Computed values

1. Ca3InO (space group Pm-3m, no. 221): r2SCAN+D3(BJ) density of states within about 0.4 eV of the Fermi level 0.504 states/eV per atom
2. Ta4Rh3Au (space group I4/mmm, no. 139): RPA@r2SCAN energy of mixing from TaRh and TaAu in the P4/mmm structure 0.439 meV/atom
3. Mg4S2SeTe (space group Amm2, no. 38): r2SCAN+rVV10 calculated smallest direct gap 2.181 eV
4. TaTi3Si4 (space group Pmm2, no. 25): PBEsol volume 14.8 Å³/atom
5. ordered AlP0.5Sb0.5 (space group R3m, no. 160), at a pressure of 3 GPa: PBEsol volume 23.6 Å³/atom
6. Cu2TlAlOSe3 (space group P1, no. 1): HSE06 calculated band gap 0.62 eV
7. TiAgZnGa (space group P4mm, no. 99): PBEsol elastic Debye temperature 329.8 K
8. CdInGaSe2Te2 (space group C2, no. 5): r²SCAN mean electronic relative permittivity 7.373, long-wavelength refractive index (mean over directions) 2.715
9. TiMo7 (space group P4/mmm, no. 123), (001) biaxial strain, ε = -3%: PBEsol calculated band gap 0.00 eV
10. Ag2ZnGeS4 (space group Pc, no. 7): LDA volume 20.4 Å³/atom
11. SrAlO3 (space group Pm-3m, no. 221), shear strain of +3% between the [110] and [001] directions: r²SCAN density of states within about 0.2 eV of the Fermi level 0.725 states/eV per atom, energy relative to the unstrained cell 2.366 meV/atom, shear stress 2.388 GPa
12. HfIrRh2 (space group P4/mmm): PET-OMAD-S (machine-learned potential) elastic constant C44 163.9 GPa, Poisson's ratio (Hill average) 0.276, longitudinal speed of sound in a polycrystal 5.077 km/s, transverse speed of sound in a polycrystal 2.822 km/s, elastic Debye temperature 380.7 K
13. Pb2HfTiO6 (space group Imm2, no. 44): RS-DDH+SOC calculated smallest direct gap 3.145 eV
14. ordered Al0.5Ga0.5Sb (space group P-4m2, no. 115): r²SCAN mean lattice thermal conductivity at 300 K 47.46 W/(m K), lattice thermal conductivity across the c axis at 300 K 48.50 W/(m K), lattice thermal conductivity along the c axis at 300 K 45.38 W/(m K), mean lattice thermal conductivity at 300 K with a single isotope of each element 48.54 W/(m K)
15. Au2HgGeS2Te2 (space group C2, no. 5): r²SCAN static permittivity 13.6
16. SrIn2P2 (space group R-3m): PET-OMat-S (machine-learned potential) shear modulus (Hill average) 28.31 GPa, Young's modulus (Hill average) 71.44 GPa, elastic constant C11 97.52 GPa, elastic constant C12 21.43 GPa, elastic constant C13 29.64 GPa, elastic constant C33 93.18 GPa
17. TeCl (space group C2/m, no. 12): r2SCAN+D3(BJ) calculated band gap 1.04 eV
18. Ge2Sn3S4Se6 (space group P3m1, no. 156): GW (G0W0@r2SCAN) calculated band gap 0.75 eV
19. V2Co3Al (space group P4/mmm, no. 123): PET-OMat-S (machine-learned potential) elastic constant C44 111.9 GPa, Poisson's ratio (Hill average) 0.283, longitudinal speed of sound in a polycrystal 6.566 km/s, transverse speed of sound in a polycrystal 3.612 km/s, elastic Debye temperature 523.0 K
20. In4NP2As (space group P3m1, no. 156): PET-MAD-S 1.6 (machine-learned potential) shear modulus (Hill average) 30.40 GPa, Young's modulus (Hill average) 79.86 GPa, elastic constant C11 110.6 GPa, elastic constant C12 52.48 GPa, elastic constant C13 44.06 GPa, elastic constant C33 141.2 GPa
21. ordered CGe0.4Si0.6 (space group Imm2, no. 44): r²SCAN energy of formation 0.70 eV/atom
22. GeC3 (space group Imm2, no. 44): r²SCAN longitudinal speed of sound in a polycrystal 10.64 km/s, transverse speed of sound in a polycrystal 6.872 km/s, elastic Debye temperature 1093 K
23. SbGaSSe2 (space group R3m): optB88-vdW volume 26.4 Å³/atom
24. Rb2K2BeP2 (space group R-3m, no. 166): PBE0 bulk modulus 18 GPa